Formula, Symmetry, System, Method, Remark, Result
aqueous-phase rupture of the Sn–O linkage by H₂SO₄ in a tin-oxo photoresist modeled as the cluster Sn(CH₃)(OH)₂-OSn(OH)₂CH₃, -, "3 further explicit waters, etchant at 1 mol/L, its parts already together, a path on which the metal first binds the new group", r2SCAN-D4/SMD//B3LYP-D4, "this method missed its lab check; includes the metal's uptake of water; the metal may hold too few waters; forms with a further bridge, which can be much lower, were left out", "relative Gibbs energy of the pre-reactive complex (25 °C, separated reactants as zero) -61.5 kJ mol⁻¹; ΔG_TS1 relative to the sum of the isolated reactants (Sn–O bond making, T = 25 °C) -50.4 kJ mol⁻¹; relative free energy of the pre-cleavage intermediate carrying a new non-aqua ligand on the metal (25 °C, sum of isolated reactants set to zero) -90.1 kJ mol⁻¹; G(TS2) − G(separated reactants) for the Sn–O bond-breaking step at 25 °C -61.2 kJ mol⁻¹; ΔG of the product complex vs. separated reactants (25 °C) -64.3 kJ mol⁻¹"
the reaction TiH(CH3)Cl2* → Ti(CH3)Cl2* + H* on Al-terminated γ-TiAl(110), -, -, r2SCAN+rVV10//rev-vdW-DF2, the same calculation in rev-vdW-DF2 missed its lab check; the slab's lower magnetic state isn't used, forward activation barrier from the adsorbed reactant 0.53 eV
"layered hexagonal phase of AlN containing magnesium at 4.17% and tantalum at 2.08% of the cation sites, constrained to stay flat", -, "stress-free, one quasi-random Al45Mg2TaN48 cell", DFT (PBEsol), not checked against measurements, energy relative to the wurtzite-type (B4) structure 152.9 meV per formula unit
SnF₄(001), -, "reaction Sn(acac)4* → Sn vacancy + Sn(acac)4(g) at a top Sn atom (originally bonded to 6 F), 1.65 nm² cell", RPBE//r2SCAN+rVV10, "not checked against measurements; a state is an ion pair, not a neutral adsorbed molecule; a state may be metastable; crowded by its periodic images", energy to desorb the etch product 0.86 eV
Si-N bond-breaking reaction in wet etching of silicon nitride by aqueous F⁻ (cluster model Si(NH₂)₂F-NHSiH₃), -, "4 further explicit waters, etchant at 1 mol/L, a second alternative to the lowest path found, associative path", ωB97M-V/SMD//B3LYP-D4, this method missed its lab check; ωB97M-V's Si-N barriers are far below those from measured etch rates, Δ‡G at 25 °C (greatest increase from the reactants or any preceding local minimum) 81.3 kJ mol⁻¹
gas-phase dissociative electron attachment e⁻ + Rh(MeCp)(CO) → Rh(MeCp)⁻ + CO, -, -, B2GP-PLYP-D3(BJ)//ωB97X-D3(BJ), not checked against measurements; a ground state's spin is unsure, thermochemical threshold at 0 K 1.80 eV
GaN (space group P63mc) doped with 2.7×10²¹ cm⁻³ Ge (6.25% of the Ga sublattice), -, "periodic array of neutral dopants, at the undoped r2SCAN lattice, no spin-orbit coupling", TASK on r2SCAN geometries, the same calculation in HSE06 missed its lab check, electron conductivity effective mass 0.601 m₀; unscreened plasma frequency 2.51 eV
"Si(OSiH₃)₂(CH₃)–OSiH₃ + F⁻(aq) (Si–O cleavage, low-k OSG cluster model)", -, "3 further explicit waters, etchant at 1 mol/L, associative path", ωB97M-V/C-PCM//B3LYP-D4, this method missed its lab check; the change with temperature is unreliable, log10 of the per-bond transition state theory rate in s⁻¹ at 80 °C in 1 M etchant -0.7
"NiSi (010) face, MnP-type, carrying 7.0 deposited hydrogen atoms per square nanometre, put down at random and annealed", -, "mean of 2 samples, 114 Å² surface cell", DFT (r2SCAN), -, "avg. Ni-H bond length, deposit–substrate 1.65 angstrom; avg. Si-H bond length, deposit–substrate 1.49 angstrom"
bare anatase TiO2(101), -, "ordered monolayer of the phosphonic acid C11H25O3P (R-PO(OH)2 → RPO3H* + H*, R = undecyl, H* on a surface anion)", BEEF-vdW on rev-vdW-DF2 geometries, "this kind of calculation missed its lab check; at one density or more, protons moved, so the layer isn't quite the equation's product", "packing density with the lowest energy per molecule among 2.58, 3.45 and 5.17 2.58 molecules/nm²"
first intermediate in the aqueous cleavage of the Si-O bond of Si(OH)3-OPO(OH)2 (a cluster model of phosphosilicate glass) by water (helped by H3PO4), -, "3 further explicit waters, etchant at 1 mol/L, associative path; at this point: adduct", ωB97M-V/SMD//B3LYP-D4, -, WBI of the Si–O bond to the leaving group 0.59; IAO charge on the central Si atom 1.89 e; charge of the departing O atom in the intrinsic atomic orbital basis -0.98 e
polar orthorhombic (Pca21) Hf0.5Zr0.5O2 with La on 12.5% of the cation sites and compensating vacancies on 3.12% of the O sites, -, "stress-free, one quasi-random Hf14Zr14La4O62 cell, single domain, axis 1 the long one and 3 along the polarization as counted from fluorite", DFT (PBEsol), not checked against measurements; functionals disagree widely, e33 piezoelectric coefficient -0.59 C m⁻²
gas-phase dissociative ionization e⁻ + TiCpMe → TiMe⁺ + Cp + 2 e⁻, -, -, r2SCAN-D4//ωB97X-D3(BJ), not checked against measurements, thermochemical threshold at 0 K 10.69 eV
Ar + Xe system (two neutral atoms in free space), -, "lowest electronic state found, spin-unrestricted", scalar-relativistic PBE0, unlike r2SCAN's, 2M_S at R = 1.3 Å 0.00
aqueous-phase [Co(NH₂OH)(OH)(H₂O)₄]+, -, "octahedral, quartet, ligand bound by 1 amine N, protonated at O on N; ligand, in any protonation state: hydroxylamine", ωB97M-V/SMD//B3LYP-D4 with no outer waters, -, HOMO energy -9.373 eV; lowest virtual orbital energy εL (possibly a diffuse state) 0.514 eV; implicit-solvent free energy of solvation -337.9 kJ mol⁻¹; dipole moment about the center of mass 8.99 D
quartz (silica), #154, "F-Zr pair (F_O–Zr_Si), charge -1, atom: Zr with 3 O at 1.96 to 2.01 Å and 1 F at 1.99 Å, part of the defect", PBEsol ΔSCF on r2SCAN geometries, "such values missed their lab check, which had only other elements", Zr 3d XPS chemical shift vs. Zr on the Si site (q = 0) -1.59 eV
3C-silicon carbide, -, "substitutional Ni on the C site (Ni_C), neutral", DFT (PBEsol), "from a small supercell, whose images affect the defect strongly", nearest-neighbor Ni–Si distance (2 Si atoms) 2.08 angstrom; d(Ni–Si) for the 3rd–4th nearest Si atoms 2.13 angstrom
m-HfO₂ (space group P21/c) with uncompensated oxygen vacancies at 1.56% of oxygen sites, -, "stress-free, Hf32O63 cell", hybrid DFT (HSE06), not checked against measurements, computed band gap Eg (counting any defect levels) 2.67 eV
low-density amorphous structure of InGaZnO₄ at 5.24 grams per cubic centimetre, -, "In atom (bonded to 5 O at 2.06 to 2.27 Å), defect-free, quenched sample 4", DFT (r2SCAN), "such values missed their lab check, which had only other elements; a learned potential made the glass", C_Q (e²qQ/h) of ¹¹⁵In -229 MHz; quadrupolar asymmetry parameter ηQ 0.12
gas-phase reaction ZnCl(NEtMe) → ZnCl(NHMe) + C2H4, -, -, CCSD(T)//PBE0-D3(BJ), not checked against measurements, "reaction enthalpy change, ΔH_rxn (298 K) 84.5 kJ mol⁻¹"
gas-phase dissociation SnCp⁻ (rearranged) → Sn⁻ + Cp, -, -, ωB97M-V//ωB97X-D3(BJ), not checked against measurements, dissociation energy at 0 K 2.01 eV
amorphous In-Ga-Zn oxide (In:Ga:Zn = 1:1:2), -, "O atom (bonded to 1 In, 1 Ga and 1 Zn; 2.51 Å from the defect) at interstitial H (charge -1; as H on metal; nearest metals Zn at 1.7 Å, Ga at 1.7 Å, Zn at 2.9 Å, Zn at 3.0 Å and In at 3.3 Å)", DFT (r2SCAN), such values missed their lab check; a learned potential made the glass; usually not the lowest form at this charge; includes a lasting rearrangement of the glass, C_Q(¹⁷O) 6.04 MHz; quadrupolar asymmetry parameter ηQ 0.20
alpha-quartz GeO2, P3121, "F on O's site next to a vacancy of Ge, in its lowest form at each charge", hybrid DFT (HSE06), not checked against measurements, "lowest principal value of the elastic dipole tensor for q = -1, EF = E_VBM (positive = expansive) -11.3 eV; middle eigenvalue of the elastic dipole tensor, charge state -1, EF at the valence band maximum (positive for lattice expansion) -0.9 eV; most positive principal value of the elastic dipole tensor for charge state -1, Fermi level pinned at the VBM (positive for an expansive defect) 5.1 eV"
decomposition step of surface-bound cyclic C(CH₂CH₃)CHCH(O)CHCH to cyclic C(CHCH₃)CHCH(O)CHCH plus adsorbed H on Ru(101̄1), -, -, RPBE//rev-vdW-DF2, -, forward activation barrier from the adsorbed reactant 0.25 eV